Calculated properties

- monoclinic intermetallic Y2CuSn (P21/m): r2SCAN meta-GGA mean Bader basin volume (Y) 18.4 Å³, mean Bader basin volume (Cu) 25.3 Å³, mean Bader basin volume (Sn) 37.0 Å³
- cubic intermetallic HfIr7 (Fm-3m): r2SCAN meta-GGA mean Bader basin volume (Hf) 10.6 Å³, mean Bader basin volume (Ir) 15.3 Å³
- ScZr2AuN (P4/mmm): r2SCAN meta-GGA mean Bader basin volume (Sc) 10.8 Å³, mean Bader basin volume (Zr) 14.7 Å³, mean Bader basin volume (Au) 33.5 Å³, mean Bader basin volume (N) 12.5 Å³
- Ba8Pd5Ag (I-4): r2SCAN meta-GGA mean Bader basin volume (Ba) 30.6 Å³, mean Bader basin volume (Pd) 39.7 Å³, mean Bader basin volume (Ag) 40.7 Å³
- tetragonal LiGeBO4 (I-4): r2SCAN meta-GGA mean Bader basin volume (Li) 3.1 Å³, mean Bader basin volume (Ge) 7.6 Å³, mean Bader basin volume (B) 1.1 Å³, mean Bader basin volume (O) 14.5 Å³
- orthorhombic Pd6GeBi2 (Immm): r2SCAN meta-GGA mean Bader basin volume (Pd) 19.0 Å³, mean Bader basin volume (Ge) 12.8 Å³, mean Bader basin volume (Bi) 22.9 Å³
- ZrNb3 (Cmcm): r2SCAN meta-GGA mean Bader basin volume (Zr) 16.7 Å³, mean Bader basin volume (Nb) 20.1 Å³
- tetragonal intermetallic ZrRu4Al3 (P4/mmm): r2SCAN meta-GGA mean Bader basin volume (Zr) 11.7 Å³, mean Bader basin volume (Ru) 21.2 Å³, mean Bader basin volume (Al) 5.9 Å³
- rhombohedral iron telluride Fe3Te4 (R-3): r2SCAN meta-GGA mean Bader basin volume (Fe) 11.8 Å³, mean Bader basin volume (Te) 32.0 Å³
- triclinic Cu9O2(PO4)4(OH)2 (P-1): r²SCAN+U mean Bader basin volume (Cu) 10.6 Å³, mean Bader basin volume (H) 1.5 Å³, mean Bader basin volume (P) 2.7 Å³, mean Bader basin volume (O) 13.3 Å³
- tetragonal intermetallic ScHfAl (I4mm): r2SCAN meta-GGA mean Bader basin volume (Sc) 13.1 Å³, mean Bader basin volume (Hf) 24.0 Å³, mean Bader basin volume (Al) 24.3 Å³
- MgC2S2O6F6 (R-3): r²SCAN+rVV10 mean Bader basin volume (Mg) 4.6 Å³, mean Bader basin volume (C) 3.2 Å³, mean Bader basin volume (S) 4.8 Å³, mean Bader basin volume (O) 16.1 Å³, mean Bader basin volume (F) 15.6 Å³
- trigonal chromium cobalt arsenide CrCoAs2 (P-3m1): r2SCAN meta-GGA mean Bader basin volume (Cr) 10.9 Å³, mean Bader basin volume (Co) 11.0 Å³, mean Bader basin volume (As) 19.2 Å³
- tetragonal intermetallic Sr2Au4In3Al (P-4m2): r2SCAN meta-GGA mean Bader basin volume (Sr) 20.3 Å³, mean Bader basin volume (Au) 30.5 Å³, mean Bader basin volume (In) 22.0 Å³, mean Bader basin volume (Al) 13.2 Å³
- tetragonal potassium hexabromotellurate: r²SCAN+rVV10 mean Bader basin volume (K) 23.3 Å³, mean Bader basin volume (Te) 19.3 Å³, mean Bader basin volume (Br) 38.2 Å³
- orthorhombic strontium palladium arsenide Sr3Pd2As3 (Cmcm): r²SCAN+rVV10 mean Bader basin volume (Sr) 19.2 Å³, mean Bader basin volume (Pd) 24.5 Å³, mean Bader basin volume (As) 29.2 Å³
- CaYAgSe3 (C2/m): r2SCAN meta-GGA mean Bader basin volume (Ag) 21.3 Å³, mean Bader basin volume (Ca) 14.7 Å³, mean Bader basin volume (Y) 15.1 Å³, mean Bader basin volume (Se) 32.8 Å³
- tetragonal Tl2VCl5F (I4mm): r²SCAN+U+rVV10 mean Bader basin volume (Tl) 29.1 Å³, mean Bader basin volume (V) 7.9 Å³, mean Bader basin volume (Cl) 27.0 Å³, mean Bader basin volume (F) 16.4 Å³
- C14H12Cl2N2O2Os (C2/c): r²SCAN+rVV10 mean Bader basin volume (N) 11.5 Å³, mean Bader basin volume (H) 6.3 Å³, mean Bader basin volume (Os) 14.0 Å³, mean Bader basin volume (C) 10.1 Å³, mean Bader basin volume (O) 19.2 Å³, mean Bader basin volume (Cl) 32.8 Å³
- spinel Lu2MnSe4: r²SCAN+rVV10 mean Bader basin volume (Lu) 14.4 Å³, mean Bader basin volume (Mn) 15.8 Å³, mean Bader basin volume (Se) 34.6 Å³
- tetragonal silver cadmium tin selenide Ag2CdSnSe4 (I-42m): r²SCAN+rVV10 mean Bader basin volume (Ag) 23.7 Å³, mean Bader basin volume (Cd) 22.3 Å³, mean Bader basin volume (Sn) 21.8 Å³, mean Bader basin volume (Se) 32.2 Å³
- monoclinic silver tin antimonide AgSn2Sb3 (Cc): r²SCAN+rVV10 mean Bader basin volume (Ag) 26.5 Å³, mean Bader basin volume (Sn) 31.2 Å³, mean Bader basin volume (Sb) 37.5 Å³
- tetragonal GaBF4 (I-42m): r2SCAN meta-GGA mean Bader basin volume (Ga) 23.4 Å³, mean Bader basin volume (B) 1.0 Å³, mean Bader basin volume (F) 16.4 Å³
- AuGeS (Amm2): r2SCAN meta-GGA mean Bader basin volume (Au) 25.6 Å³, mean Bader basin volume (Ge) 16.3 Å³, mean Bader basin volume (S) 23.6 Å³